First-principles data

With rev-vdW-DF2, we obtain for Ru(cod)(CO) adsorbed on Ru(0001) (cod: 1,5-cyclooctadiene) (remark: this method missed its lab check) a formation energy referenced to solid Ru and gas-phase CH4, H2O and H2 of 7.85 eV.
With rev-vdW-DF2, we obtain for O* on Mo(110) with 1.7 pre-adsorbed C6H6* per nm² (surface cell area 1.75 nm²) (remark: this method missed its lab check on clean surfaces) a formation energy relative to H2O(g) and H2(g) of -1.86 eV.
Calculations on a substitutional fluorine impurity (F_O) in amorphous InGaZnO4 (O site originally coordinated by Ga (1.92 Å) and three Zn (1.94, 1.99, 2.06 Å), E_F at the CBM, referenced to ½F2 and ½O2) with r2SCAN (remark: a learned potential made the glass; not checked against measurements; one site in one model; in a larger cell the conduction band may take its electrons) yield a defect formation energy E^f[X^q] for q = -1 of 1.34 eV.
With rev-vdW-DF2, we obtain for H adatom on Rh(111) precovered with 7.6 H atoms per nm² (surface cell area 1.57 nm²) (remark: this method missed its lab check on clean surfaces) a H2(g)-referenced formation energy of -0.49 eV.
Calculations on CCCHCCO on the (111) surface of copper with r2SCAN+rVV10//rev-vdW-DF2 (remark: the same calculation in rev-vdW-DF2 missed its lab check) yield a formation energy E_f with respect to gaseous CH4, H2O and H2 of 10.00 eV.
With RPBE//rev-vdW-DF2, we obtain for Ir(111) with adsorbed cyclo-CCCH2CH2CCCH2CH (remark: the same calculation in rev-vdW-DF2 missed its lab check) a formation energy relative to CH4(g) and H2(g) of 9.98 eV.
Calculations on RuI2/RuSi(110) (CsCl-type, Ru/Si-terminated) with rev-vdW-DF2 (remark: this method missed its lab check) yield a formation energy E_f with respect to solid ruthenium and gaseous HI and H2 of -2.19 eV.
With HSE06 (relaxed in HSE06), we obtain for a substitutional fluorine impurity (F_O) in an amorphous oxide of In and Ga in the atomic ratio 3:1 (O site originally coordinated by Ga (1.97 Å) and three In (2.12, 2.19, 2.32 Å), E_F at the CBM, referenced to ½F2 and ½O2) (remark: a learned potential made the glass; not checked against measurements; one site in one model) a defect formation energy E^f[X^q] for q = +1 of -1.57 eV and a defect formation energy E^f[X^q] for q = -1 of 0.75 eV.